Simulation summary

| formula | symmetry | case | functional | result |
|---|---|---|---|---|
| RhPd12Ag3 | P4/mmm | neutral Pd vacancy (site 4 of 5), 32-atom cell | r2SCAN | largest spin moment on one atom 1.402 μB |
| Fe$_{3}$Co$_{3}$Ni (110) | I4mm | t$_{film}$ = 6.9 Å | r2SCAN | work function 4.43 eV |